First-principles data

Task: estimate the r²SCAN result for H at the Σ5 (310)[001] symmetric tilt grain boundary in fcc Al (interstitial, 3.96 solute atoms per nm²) (remark: the solute changed the boundary's structure).
Answer: shortest H–Al interatomic distance 1.79 angstrom and solute-induced expansion normal to the boundary (relative to the clean boundary) 0.16 angstrom